Simulation summary

* Hf15SiO32 in P1, No. 1: DFT (r2SCAN) modulus of rigidity 76 GPa, Young's modulus (Y) 200 GPa
* CeRuAsN in P4/nmm: r2SCAN+rVV10 modulus of rigidity 54 GPa, Young's modulus (Y) 139 GPa
* AlTi7N8 in Fm-3m, No. 225: DFT (r2SCAN) modulus of rigidity 194 GPa, Young's modulus (Y) 476 GPa
* Hf6BeBi2 in P-62m, No. 189: DFT (r2SCAN) modulus of rigidity 67 GPa, Young's modulus (Y) 168 GPa
* NaSr3Be3(BO3)3F4 in R3m: DFT (r2SCAN) modulus of rigidity 32 GPa, Young's modulus (Y) 85 GPa
* Li2BaGeTe4 in I-42m, No. 121: DFT (r2SCAN) modulus of rigidity 14 GPa, Young's modulus (Y) 36 GPa
* SrAcIn2 in Fm-3m, No. 225: DFT (r2SCAN) modulus of rigidity 17 GPa, Young's modulus (Y) 45 GPa
* Ni2Te in P-3m1: DFT (LDA) modulus of rigidity 17 GPa, Young's modulus (Y) 48 GPa